DFT results

Calculations on interstitial Fe in wurtzite GaN (P63mc) (charge +3, 5 unpaired electrons) with DFT-HSE06 yield an on-site spring constant k_min of iron in the most compliant direction of 14.9 eV/Å², a Fe self-force constant in the principal direction of intermediate stiffness of 20.1 eV/Å² and a Fe self-force constant along the stiffest principal axis of 20.1 eV/Å².
Calculations on interstitial Fe in rutile SnO2 (P42/mnm) (charge +2, 4 unpaired electrons) with DFT-PBEsol yield an on-site spring constant k_min of iron in the most compliant direction of 5.9 eV/Å², a Fe self-force constant in the principal direction of intermediate stiffness of 10.0 eV/Å² and a Fe self-force constant along the stiffest principal axis of 27.9 eV/Å².